Calculated properties

In2TeSe4 in I4/m was studied in DFT-r2SCAN, where its ΔE_f equals -0.50 eV/atom.